compound	symmetry	system	functional	result
ZrAu4	I4/m	-	hybrid DFT (HSE06)	calculated electronic band gap 0.00 eV
GaAl3AsSb3	Amm2	at 1 GPa	N12	lowest optical-branch frequency at the BZ center (negative for an imaginary mode) 47.59 cm⁻¹
Ca4Cd4Si3Ge	I4mm	-	DFT (r2SCAN)	max. Γ phonon freq. (computed cell) 257.0 cm⁻¹; mixing enthalpy with respect to P4/nmm CaCdGe and P4/nmm CaCdSi 0.076 meV/atom
Rb2CaF4	I4/mmm	-	r²SCAN+D3(BJ)	lowest optical-branch frequency at the BZ center (negative for an imaginary mode) 58.38 cm⁻¹; average ε∞ 2.038; static refractive index n(0) averaged over directions 1.428; birefringence Δn (ne − no) 0.006
W2Mo	P4/mmm	-	hybrid DFT (HSE06)	formation energy 0.00 eV/atom
CrAlSe3	Cmc21	-	rVV10	formation energy -0.66 eV/atom
MAX-phase Ta2GaC	-	+2.4% uniaxial strain along [1-100]	MACE-MPA-0 (machine-learned potential)	strain energy Es 6.731 meV/atom; σ_uniaxial (tensile > 0) 6.242 GPa
LuCoC2	Amm2	+2.25% shear strain between [001] and [010]	PET-OMat-S (machine-learned potential)	strain energy Es 2.598 meV/atom; shear stress component 3.254 GPa
ordered Al0.25In0.75N	Pm-3m	-	DFT (PBEsol)	formation energy -0.03 eV/atom
Ga2Al2N3P	Cmm2	+1.5% biaxial strain in the (001) plane, other dimensions held	PET-MAD-S 1.6 (machine-learned potential)	lowest optical-branch frequency at the BZ center (negative for an imaginary mode) 156.2 cm⁻¹
Cs4AuHCl2	P2/m	-	hybrid DFT (HSE06)	cell volume per atom 43.7 Å^3/atom
Ga2NSb	Pmc21	at 2 GPa	DFT (r2SCAN)	lattice parameter a 3.665 Å; b-axis lattice constant 6.563 Å; c-axis lattice parameter 6.095 Å; calculated density 6.235 g/cm3; mean NN distance 2.148 Å; d_min(N–first shell) 1.968 Å